- dissociation of adsorbed CH2C(CH2)CH2O into adsorbed trimethylenemethane and O on Ru(0001), tmm: trimethylenemethane: RPBE//rev-vdW-DF2 activation energy (Ea) relative to the adsorbed reactant state 0.68 eV